{"formula": "the gas-phase reaction MoO2(acac)2 + SiH(NH2)3 → MoH(O)2(acac) + Si(NH2)3(OC(CH3)(CHC(O)(CH3)))", "case": "second reactant: a molecular model of a hydride on nitride; surface modeled: silicon nitride; acac: acetylacetonate", "xc": "r²SCAN-D4//ωB97X-D3(BJ)", "remark": "not checked against measurements", "molar reaction enthalpy ΔrH at T = 298 K [kJ mol⁻¹]": 58.3}
{"formula": "bare (110)-oriented Mo", "case": "band of the symmetric Mo-C stretch of C bonded to three Mo, O and W (mixed with the skeletal bend at C bonded to three Mo, O and W; the higher in wavenumber of 2 such; one mode per cell) at the reacting site after the step W(CO)6 → W(CO)5* + CO*, 1.1 nm² cell", "xc": "PBEsol", "remark": "not checked against measurements; the product may have lower forms", "IR intensity per cell with the field normal to the surface [km/mol]": 10}